1. VWMo (Cm): DFT-r2SCAN ε1 at 633 nm -0.56, imaginary part of the dielectric function at 633 nm 26
2. MgZn2-type Os₂Lu: DFT-r2SCAN ε1 at 633 nm -2.0, imaginary part of the dielectric function at 633 nm 35
3. Sr2Pd6As3 (P-62m): DFT-r2SCAN ε1 at 633 nm 1.9, imaginary part of the dielectric function at 633 nm 19
4. γ-ZrH: DFT-r2SCAN ε1 at 633 nm 3.3, imaginary part of the dielectric function at 633 nm 15